DFT results

- Mn3Fe2Ni5 (space group P4/mmm), +1.5% biaxial strain in the (001) plane, other dimensions held: GGA-PBE density of states within about 0.2 eV of the Fermi energy 0.899 states/eV per atom, electron spin polarization in an energy window around E_F -62.07 %, largest atomic spin magnetic moment 3.535 Bohr magnetons, strain-induced change in total energy 5.041 meV/atom, mean in-plane stress (negative in compression) 4.907 GPa
- CuMg2O3 (space group Immm, no. 71): GGA-PBE density of states within about 0.2 eV of the Fermi energy 0.483 states/eV per atom, electron spin polarization in an energy window around E_F -73.73 %, largest atomic spin magnetic moment 0.593 Bohr magnetons
- BaHg2SnO5 (space group P3m1), on the lattice of PbHg2SnO5: PBE+D3(BJ) density of states within about 0.2 eV of the Fermi energy 0.492 states/eV per atom
- hcp lutetium: GGA-PBE density of states within about 0.2 eV of the Fermi energy 1.738 states/eV per atom, mean Fermi speed 2.944 10⁵ m/s, orientationally averaged unscreened plasma frequency 4.101 eV, free-carrier plasma energy in the ab plane 3.463 eV, intraband plasma energy for polarisation parallel to the c axis 5.146 eV, mean ρ_0 × λ over crystal directions 9.903 10⁻¹⁶ Ω m²
- HfP2Sr (space group R-3m, no. 166), 2 GPa: WC density of states within about 0.2 eV of the Fermi energy 0.155 states/eV per atom, mean Fermi speed 6.121 10⁵ m/s
- Ge4NiPd2Pt (space group Pm, no. 6), (001) plane strained biaxially by +1%: GGA-PBE density of states within about 0.2 eV of the Fermi energy 0.310 states/eV per atom, strain-induced change in total energy 1.662 meV/atom, mean in-plane stress (negative in compression) 1.680 GPa
- dyscrasite (Ag3Sb) (space group Pmm2, no. 25): AM05 density of states within about 0.2 eV of the Fermi energy 0.277 states/eV per atom, mean Fermi speed 9.329 10⁵ m/s
- ZrNi4Pd (space group F-43m): DFT-LDA density of states within about 0.2 eV of the Fermi energy 1.046 states/eV per atom